Computed values

compound  system  theory  Cr–O(carboxyl) distance [angstrom]  shortest Cr–OH2 bond length [angstrom]  longest Cr–O(H2O) bond [angstrom]
[Cr(C₂H₃O₂)₂(H₂O)₄]+ in aqueous media  octahedral, quartet, ligand bound by 2 carboxyl O; ligand, in any protonation state: acetate  B3LYP-D4/C-PCM with no outer waters  1.952  1.995  2.041